First-principles data

## Br-atom loss on electron ionization of gaseous CH2Br2 (products: CH2Br⁺ + Br + 2 e⁻)
CCSD(T)//ωB97X-D3(BJ) results
thermodynamic energy threshold E_thr at 0 K: 11.27 eV

## PSG with a cation fraction P/(P + Si) of 1/9 (model Si32P4O74), reaction P-O + NH3 → P-NH2 + H-O of one molecule with one P-O bond, at one 1.59 Å bond picked for a low transition state, with the attacked P bonded to 4 O, and the leaving O to 2 P at an angle of 132° to the bond, with the molecule beside it, before it reacts
r²SCAN+rVV10 results
remark: the glass is a bond-switching model
net charge on the attacked P by Bader partitioning: 3.76 e
partial charge (Bader) on the leaving O: -1.55 e
partial charge (Bader) on the molecule's N: -1.23 e
Bader effective charge of the H atom that undergoes transfer: 0.44 e

## Ir_3 cluster adsorbed on Pt(111), lowest form found, unreacted with the surface
DFT (PBEsol) results
remark: the same calculation in r2SCAN+rVV10 missed its lab check
cluster binding energy per atom vs. separated adatoms on the surface (positive = bound): 0.90 eV
detachment energy of one atom to an isolated adatom: 1.50 eV
formation energy per atom relative to the bulk metal: 1.89 eV
Eb/n relative to isolated gas-phase atoms (positive = bound): 6.48 eV

## regular Hf–O bond near the interface between amorphous SiO2 and amorphous HfO2 on top of it, 2.1 Å into the amorphous HfO2 from interface 1, total charge 0, reaction: among the atoms of Hf-O + H2O, a step that breaks Hf-O, Hf-O, Hf-O and O-H and forms Hf-O, Hf-O, Hf-O, Hf-O, Hf-O and O-H
HSE06 + transition-state theory with a kT/h prefactor results
remark: one path at one site in one model; a more direct path may be much lower; not checked against measurements
base-10 logarithm of the zero-point-corrected forward rate in s⁻¹ at 125 °C: -14.8
base-10 logarithm of the zero-point-corrected forward rate in s⁻¹ at 400 °C: -3.3
base-10 logarithm of the reverse rate constant (s⁻¹) including zero-point energy at 125 °C: 4.3
base-10 logarithm of the reverse rate constant (s⁻¹) including zero-point energy at 400 °C: 8.0

## V_O defect in the interface region of a-SiO2 on a-InGaZnO4, interface model 2, 6.6 Å into the amorphous InGaZnO4 from interface 1, total charge +1, reaction: H in the O vacancy → the vacancy + H on a nearby anion
HISS + transition-state theory with a kT/h prefactor results
remark: one path at one site in one model; not checked against measurements
base-10 logarithm of the zero-point-corrected forward rate in s⁻¹ at 125 °C: -7.5
base-10 logarithm of the zero-point-corrected forward rate in s⁻¹ at 400 °C: 1.0

## Mo (Im-3m), solute Ru on the (110) surface, unreconstructed, with the step along [1-11], on the vicinal (5 4 -1) surface with terraces 11.5 Å wide, one Ru per 8.1 Å of step, with Ru in place of a top-layer Mo atom in the terrace's middle
r²SCAN+rVV10 on rescaled PBEsol geometries results
local magnetic moment on Ru: 0.0 μB

## neutral Rh atom interacting with a neutral Xe atom in vacuum, lowest electronic state found, relative to the separate atoms
scalar-relativistic CCSD(T) results
remark: not checked against measurements
interaction potential at an internuclear distance of 1.4 Å: 48.18 eV
interaction potential at an internuclear distance of 1.5 Å: 31.19 eV
interaction potential at an internuclear distance of 1.6 Å: 20.16 eV
interaction potential at an internuclear distance of 1.8 Å: 8.117 eV
interaction potential at an internuclear distance of 2 Å: 2.684 eV
interaction potential at an internuclear distance of 2.2 Å: 0.528 eV

## Al(111) with a terrace Br density of 0.9 per nm², etch step *AlBr + *Br → AlBr2(g) (the Al is an adatom, and takes Br from the terrace), 1.10 nm² cell
r²SCAN+rVV10 results
remark: the saddle may be that of another motion
zero-point-energy contribution to the activation barrier: 0.00 eV